formula & space group & functional & result \\
\hline
Am3 O7 Ta1 & Cmcm, no. 63 & r2SCAN & americium 6d occupation number per atom 1.1; normalized first moment of the occupied Am 6d projected density of states about the VBM -5.07 eV; americium 5f occupation number per atom 6.3; normalized first moment of the occupied Am 5f projected density of states about the VBM -1.09 eV; tantalum 5d occupation number per atom 2.3; normalized first moment of the occupied Ta 5d projected density of states about the VBM -6.16 eV \\
Hf2 P1 Zr1 & Cmcm, no. 63 & r2SCAN & shear modulus G 69.0 GPa; Young's modulus 177 GPa; Poisson ratio 0.29; density 10.3 g cm⁻³; bulk modulus (K) 138 GPa; elastic anisotropy index Aᵁ 0.61 \\
AgAuBr2F3 & P-1 & r2SCAN & electron effective mass m* 0.63 mₑ \\
Ga2 Mo1 O6 Sc1 & C2/c, no. 15 & r2SCAN+U & volume 11.9 Å3/atom \\
Mo2 Na1 O8 Yb1 & I-4, no. 82 & r2SCAN & hole eff. mass (ab plane) 2.5 mₑ; m*$_h$,∥c 13 mₑ \\
Pt2 Ti1 Zn2 & Cmmm, no. 65 & r2SCAN & volume 14.6 Å3/atom \\
Au1 Sn3 Sr2 Zn4 & P-4m2, no. 115 & r2SCAN & ratio of absorption cross-section to particle volume for a small sphere suspended in water at wavelengths of 400 to 700 nm 13 μm²/μm³; ratio of absorption cross-section to particle volume for a small sphere suspended in water at wavelengths of 700 to 1350 nm 7.4 μm²/μm³ \\
Al2 Ba1 Ge2 & I4/mmm, no. 139 & r2SCAN & g(E$_F$) 0.24 per eV per atom \\
BiMnVO5 & P-1 & r2SCAN+U shifted to the HSE06 gap & RI at 589 nm (45° from the c axis) 2.25; refractive index for 589 nm light polarised at an angle of 44° to the b-axis 2.28; real part of the refractive index at 589 nm with the electric field 46° off the a axis 2.32 \\
Ba2 N6 W2 Zr1 & R-3m, no. 166 & r2SCAN & volume 18.0 Å3/atom \\
Br1 N1 Zr1 & R-3m, no. 166 & r2SCAN+rVV10 & ∂E$_g$/∂p -38.7 meV/GPa; theoretical slope of E$_g$ versus the natural logarithm of volume 1.58 eV; theoretical dE_g^dir/d ln V -0.46 eV; bulk modulus (K) 40.8 GPa \\
Nb4Ir5Sb5 & I-4 & r2SCAN & incompressibility 167 GPa \\
Ba1 Ni1 S3 Zr1 & Cmcm, no. 63 & r2SCAN & ratio of absorption cross-section to particle volume for a small sphere suspended in water at wavelengths of 400 to 700 nm 15 μm²/μm³; ratio of absorption cross-section to particle volume for a small sphere suspended in water at wavelengths of 700 to 1350 nm 2.8 μm²/μm³ \\
Ag1 Cl4 Li1 Mn1 & Imma, no. 74 & r2SCAN+U & electron effective mass m* 0.43 mₑ \\
Au6 Cu1 Pt1 & P4/mmm, no. 123 & r2SCAN & plasma frequency 6.64 eV; rms band velocity at the Fermi level 9.54 ×10⁵ m/s; product of electrical resistivity ρ and carrier mean free path λ 11.6 ×10⁻¹⁶ Ω m²; minimum unscreened plasma frequency 6.46 eV; max. plasma freq. 6.73 eV; ρλ product along the best axis 11.2 ×10⁻¹⁶ Ω m² \\
Pd2 Se2 Te1 & P2$_1$/m, no. 11 & r2SCAN & ratio of absorption cross-section to particle volume for a small sphere suspended in water at wavelengths of 400 to 700 nm 23 μm²/μm³; ratio of absorption cross-section to particle volume for a small sphere suspended in water at wavelengths of 700 to 1350 nm 5.2 μm²/μm³ \\
Au3 Ba2 Ga1 Ge4 & P-4m2, no. 115 & r2SCAN & CIE 1976 lightness 77; a* coordinate in CIELAB color space -1; CIE 1976 b* coordinate 3; colour coordinate C* (CIELAB) 3 \\
Bi2 Cu1 Ti6 & P-62m, no. 189 & r2SCAN & titanium 3d occupation number per atom 3.0; titanium 3d band centre (filled states only, Fermi level at zero) -1.37 eV; copper 3d occupation number per atom 9.5; copper 3d band centre (filled states only, Fermi level at zero) -3.99 eV; bismuth 6s occupation number per atom 1.6; bismuth 6s band centre (filled states only, Fermi level at zero) -11.96 eV \\
N12 P6 Pb4 S1 & I-43m, no. 217 & r2SCAN & magnitude of the N quadrupole coupling constant 3.01 MHz; highest nuclear quadrupole resonance frequency of nitrogen 2.38 MHz; EFG V$_{zz}$ (S) 0.00 ×10²¹ V/m² \\
H6 K1 Na5 & C2/m, no. 12 & HSE06 & theoretical bandgap energy 4.47 eV \\
Ga9 Ir2 Sc3 & Immm, no. 71 & r2SCAN & Fermi-level DOS projected onto Sc 3d orbitals (per eV per Sc atom) 0.42; Fermi-level DOS projected onto Ir 5d orbitals (per eV per Ir atom) 0.44; Fermi-level DOS projected onto Ga 4s orbitals (per eV per Ga atom) 0.017; Fermi-level DOS projected onto Ga 4p orbitals (per eV per Ga atom) 0.12 \\
Al2 B1 Ni6 & Fm-3m, no. 225 & r2SCAN & nickel 3d occupation number per atom 8.9; nickel 3d band centre (filled states only, Fermi level at zero) -2.46 eV; aluminum 3p occupation number per atom 2.4; aluminum 3p band centre (filled states only, Fermi level at zero) -4.44 eV; boron 2p occupation number per atom 2.7; boron 2p band centre (filled states only, Fermi level at zero) -5.40 eV \\
Br8 Np2 O1 & Immm, no. 71 & r2SCAN+rVV10 & volume 36.1 Å3/atom \\
Te3 W1 & P2$_1$/c, no. 14 & HSE06 & theoretical smallest direct gap 0.21 eV; theoretical band gap including spin-orbit coupling 0.22 eV; theoretical lowest direct bandgap including spin-orbit interaction 0.22 eV \\